Computed values

PET-OMAD-S (machine-learned potential) gives Cu₂InAlS₄ (space group I4̄2m, No. 121) (-4.5% uniaxial strain along [001]) a volume of 19 Å^3/atom.